{"compound": "SnIn₂", "space_group": "Fm3̄m, #225", "method": "PET-OMat-S (machine-learned potential)", "lowest optical phonon at the zone centre (negative if imaginary) [cm⁻¹]": 81.25}
{"compound": "V4Mo3Cu", "space_group": "P4/mmm", "method": "PET-OMat-S (machine-learned potential)", "lowest optical phonon at the zone centre (negative if imaginary) [cm⁻¹]": 58.45}
{"compound": "CdRb₂GeTe₄", "space_group": "I4̄2m, #121", "method": "MACE-MPA-0 (machine-learned potential)", "lowest optical phonon at the zone centre (negative if imaginary) [cm⁻¹]": 22.28}
{"compound": "HgLiSeH", "space_group": "R3̄m, #166", "method": "PET-OMat-S (machine-learned potential)", "lowest optical phonon at the zone centre (negative if imaginary) [cm⁻¹]": -121.3}
{"compound": "Cd₆BeTe₇", "space_group": "R3, #146", "method": "r2SCAN", "lowest optical phonon at the zone centre (negative if imaginary) [cm⁻¹]": 39.01}
{"compound": "Nb10W", "space_group": "C2/m", "method": "PBEsol", "lowest optical phonon at the zone centre (negative if imaginary) [cm⁻¹]": 110.5}
{"compound": "AlInB₂N₄", "space_group": "P3m1, #156", "method": "r2SCAN", "lowest optical phonon at the zone centre (negative if imaginary) [cm⁻¹]": 87.98}
{"compound": "ZrW₃S₇Te", "space_group": "P3m1, #156", "method": "GFN1-xTB (tight binding)", "remark": "doubtful: it relaxed to a cell whose proportions differ from the given one's by over 8%", "lowest optical phonon at the zone centre (negative if imaginary) [cm⁻¹]": 14.76}
{"compound": "NbTaAs₂", "space_group": "Imm2, #44", "system": "-1.2% biaxial strain in the (001) plane", "method": "r2SCAN", "lowest optical phonon at the zone centre (negative if imaginary) [cm⁻¹]": 134.2}
{"compound": "Pt₄SiGe", "space_group": "Pmn2₁, #31", "method": "PET-OMat-S (machine-learned potential)", "lowest optical phonon at the zone centre (negative if imaginary) [cm⁻¹]": 25.44}
{"compound": "NiCd₆", "space_group": "R3̄, #148", "method": "r2SCAN", "lowest optical phonon at the zone centre (negative if imaginary) [cm⁻¹]": 60.54}
{"compound": "tetrataenite (FeNi)", "system": "+2.25% uniaxial strain along [110]", "method": "CHGNet 0.3.0 (machine-learned potential)", "lowest optical phonon at the zone centre (negative if imaginary) [cm⁻¹]": 128.2}
{"compound": "AuBa₂O₂Br", "space_group": "R3̄m, #166", "method": "PBEsol", "lowest optical phonon at the zone centre (negative if imaginary) [cm⁻¹]": 41.75}
{"compound": "NiZr₈", "space_group": "I4/mmm, #139", "method": "MACE-MPA-0 (machine-learned potential)", "lowest optical phonon at the zone centre (negative if imaginary) [cm⁻¹]": -33.70}
{"compound": "Cd₂Li₂KRbTe₄", "space_group": "C222, #21", "method": "r2SCAN", "lowest optical phonon at the zone centre (negative if imaginary) [cm⁻¹]": 40.69, "mean electronic relative permittivity": 5.321, "long-wavelength refractive index (mean over directions)": 2.307}
{"compound": "HfTaRu2O8", "space_group": "C2/m", "method": "MACE-MPA-0 (machine-learned potential)", "lowest optical phonon at the zone centre (negative if imaginary) [cm⁻¹]": 47.16}
{"compound": "Cu₄S₃Se", "space_group": "P4̄m2, #115", "method": "MACE-MPA-0 (machine-learned potential)", "lowest optical phonon at the zone centre (negative if imaginary) [cm⁻¹]": 68.80}
{"compound": "Sn₂PdSr", "space_group": "Pnma, #62", "method": "PET-OMAD-S (machine-learned potential)", "lowest optical phonon at the zone centre (negative if imaginary) [cm⁻¹]": 40.90}
{"compound": "Be₄HgS₃Se₂", "space_group": "Imm2, #44", "method": "PET-MAD-S 1.6 (machine-learned potential)", "lowest optical phonon at the zone centre (negative if imaginary) [cm⁻¹]": 31.82}
{"compound": "Sr3SnTe4", "space_group": "Pmm2", "method": "PET-OMat-S (machine-learned potential)", "lowest optical phonon at the zone centre (negative if imaginary) [cm⁻¹]": 30.20}
{"compound": "C2H4N2S2", "space_group": "P21/c", "method": "vdW-DF-cx", "lowest optical phonon at the zone centre (negative if imaginary) [cm⁻¹]": 67.14}
{"compound": "U₃Si", "space_group": "I4/mmm, #139", "system": "started as Fmmm", "method": "PET-OMat-S (machine-learned potential)", "lowest optical phonon at the zone centre (negative if imaginary) [cm⁻¹]": 44.67}
{"compound": "SnAl₂MgO₆", "space_group": "R3, #146", "method": "rigid-ion Morse (force field)", "lowest optical phonon at the zone centre (negative if imaginary) [cm⁻¹]": 217.2}
{"compound": "Ag3Sb2", "space_group": "Ibam", "method": "MACE-MPA-0 (machine-learned potential)", "lowest optical phonon at the zone centre (negative if imaginary) [cm⁻¹]": 24.58}